{"formula": "RhSeSO₈", "sg": "#8", "xc": "vdW-DF", "largest spin moment on one atom [μB]": 0.487}
{"formula": "CrIn2SbO8", "sg": "Cmmm", "xc": "DFT (LDA)", "largest spin moment on one atom [μB]": 1.233}